1. amorphous 2:1:1 indium-gallium-zinc oxide, O atom (bonded to 3 In and 1 Ga at 2.06 to 2.28 Å), quenched structure 1, no defects: r²SCAN with semicore states (remark: such values missed their lab check; a learned potential made the glass) quadrupole coupling C_Q of ¹⁷O -1.88 MHz
2. amorphous 2:2:1 indium-gallium-zinc oxide, O atom (bonded to 1 In, 1 Ga and 1 Zn at 1.88 to 2.04 Å), quenched structure 6, no defects: HSE06 on r²SCAN geometries (remark: such values missed their lab check; a learned potential made the glass) quadrupole coupling C_Q of ¹⁷O 5.31 MHz
3. amorphous 5:1:6 indium-gallium-zinc oxide, O atom (bonded to 3 In and 1 Zn at 2.06 to 2.32 Å), quenched structure 4, no defects: HSE06 on r²SCAN geometries (remark: such values missed their lab check; a learned potential made the glass) quadrupole coupling C_Q of ¹⁷O -3.30 MHz
4. amorphous oxide of Ga and Zn in the atomic ratio 5:1, O atom (bonded to 2 Ga and 1 Zn; 3.56 Å from the defect) at an O vacancy holding one H (charge -1; as H on metal; the missing O was bonded to 3 Ga; nearest metals Ga at 1.3 Å, Ga at 2.0 Å, Ga at 2.4 Å, Ga at 3.0 Å and Ga at 3.5 Å): LAK on r²SCAN geometries (remark: such values missed their lab check; a learned potential made the glass; metals trap two of the electrons, and in HSE06 such forms are almost never as stable as charge +1) quadrupole coupling C_Q of ¹⁷O 3.53 MHz
5. amorphous oxide of In and Ga in the atomic ratio 1:5, O atom (bonded to 1 In and 2 Ga at 1.86 to 2.10 Å), quenched structure 1, no defects: HSE06 on r²SCAN geometries (remark: such values missed their lab check; a learned potential made the glass) quadrupole coupling C_Q of ¹⁷O 6.88 MHz
6. a-InGaZnO4 at a low density of 4.75 g/cm³, O atom (bonded to 1 In, 1 Ga and 1 Zn at 1.84 to 2.09 Å), quenched structure 7, no defects: r²SCAN with semicore states (remark: such values missed their lab check; a learned potential made the glass) quadrupole coupling C_Q of ¹⁷O 4.84 MHz
7. amorphous 1:3:2 indium-gallium-zinc oxide, O atom (bonded to 1 Ga and 3 Zn at 1.90 to 2.02 Å), quenched structure 3, no defects: LAK on r²SCAN geometries (remark: such values missed their lab check; a learned potential made the glass) quadrupole coupling C_Q of ¹⁷O 2.90 MHz
8. amorphous 3:1:1 indium-gallium-zinc oxide, O atom (bonded to 2 Ga at 1.78 to 1.80 Å), quenched structure 3, no defects: HSE06 on r²SCAN geometries (remark: such values missed their lab check; a learned potential made the glass; the sign means little, as η is near 1) quadrupole coupling C_Q of ¹⁷O -5.32 MHz
9. amorphous oxide of In and Zn in the atomic ratio 1:3, O atom (bonded to 4 Zn; 3.55 Å from the defect) at interstitial H (charge +1; as a hydroxyl; nearest metals Zn at 2.3 Å, Zn at 2.4 Å, Zn at 2.5 Å, Zn at 2.6 Å and Zn at 2.7 Å): r2SCAN (remark: such values missed their lab check; a learned potential made the glass) quadrupole coupling C_Q of ¹⁷O 2.18 MHz, field-gradient asymmetry η 0.49
10. amorphous In-Ga oxide (In:Ga = 1:2), O atom (bonded to 1 In and 2 Ga; 3.98 Å from the defect) at interstitial H (charge +1; as a hydroxyl; nearest metals Ga at 2.5 Å, Ga at 2.5 Å, Ga at 2.7 Å, Ga at 3.3 Å and Ga at 3.5 Å): HSE06 on r²SCAN geometries (remark: such values missed their lab check; a learned potential made the glass) quadrupole coupling C_Q of ¹⁷O 5.09 MHz
11. amorphous oxide of In and Zn in the atomic ratio 1:1, O atom (bonded to 4 Zn; 3.46 Å from the defect) at interstitial H (charge -1; as a hydroxyl; nearest metals Zn at 2.7 Å, In at 2.7 Å, In at 2.8 Å, Zn at 2.8 Å and In at 3.0 Å): LAK on r²SCAN geometries (remark: such values missed their lab check; a learned potential made the glass; it may ionize in a larger cell; metals trap two of the electrons, and in HSE06 such forms are almost never as stable as charge +1; includes a lasting rearrangement of the glass) quadrupole coupling C_Q of ¹⁷O -1.94 MHz
12. amorphous 1:3:6 indium-gallium-zinc oxide, O atom (bonded to 1 In, 1 Ga and 1 Zn; 2.85 Å from the defect) at an O vacancy holding one H (charge +1; as H on metal; the missing O was bonded to 1 Ga and 3 Zn; nearest metals Ga at 1.7 Å, Zn at 2.1 Å, Zn at 2.4 Å, Zn at 2.8 Å and Zn at 3.3 Å): HSE06 on r²SCAN geometries (remark: such values missed their lab check; a learned potential made the glass) quadrupole coupling C_Q of ¹⁷O 5.92 MHz
13. amorphous 5:1:3 indium-gallium-zinc oxide, O atom (bonded to 3 In and 1 Ga at 1.86 to 2.46 Å), quenched structure 4, no defects: r2SCAN (remark: such values missed their lab check; a learned potential made the glass) quadrupole coupling C_Q of ¹⁷O 3.15 MHz, field-gradient asymmetry η 0.75
14. amorphous In-Ga-Zn oxide (In:Ga:Zn = 1:1:4), O atom (bonded to 4 Zn; 3.37 Å from the defect) at interstitial H (charge -1; as a hydroxyl; nearest metals Zn at 2.5 Å, Zn at 2.5 Å, Zn at 2.5 Å, Zn at 2.6 Å and Zn at 3.1 Å): LAK on r²SCAN geometries (remark: such values missed their lab check; a learned potential made the glass; metals trap two of the electrons, and in HSE06 such forms are almost never as stable as charge +1; the sign means little, as η is near 1) quadrupole coupling C_Q of ¹⁷O 2.14 MHz
15. amorphous 4:2:3 indium-gallium-zinc oxide, O atom (bonded to 2 In and 2 Zn at 1.98 to 2.27 Å), quenched structure 6, no defects: r2SCAN (remark: such values missed their lab check; a learned potential made the glass) quadrupole coupling C_Q of ¹⁷O -2.49 MHz, field-gradient asymmetry η 0.18
16. amorphous 1:1:2 indium-gallium-zinc oxide, O atom (bonded to 2 In and 2 Zn at 1.88 to 2.17 Å), quenched structure 3, no defects: LAK on r²SCAN geometries (remark: such values missed their lab check; a learned potential made the glass) quadrupole coupling C_Q of ¹⁷O -2.08 MHz